Task: estimate the PBEsol ΔSCF on r2SCAN+rVV10 geometries result for an F atom (bonded to 2 Hf of the surface; one of 2 alike) of reacted XeF2 (split into Xe (on Hf) and 2 × F (on Hf)) on clean monoclinic HfO$_2$(001) surface (0.95 nm⁻² coverage) (remark: not checked against measurements; the surface is metastable, as it has a lower form; other products may be lower).
Answer: F 1s binding energy shift relative to F bonded to Xe in gas-phase XeF$_2$ -1.12 eV